DFT results

Within RPBE+D4, the coincidence interface of Pnma NiSi(010) with two sheets of graphene (lattice-matched at 4:21 surface cells with a 12.6° twist, mismatch strain of 2.4% and 1% taken up by graphene) (remark: not checked against measurements; an idealized interface; a lower structure may exist) is found to have a work of cleavage in NiSi, interfacial layer retained at the interface of 3.90 J/m^2.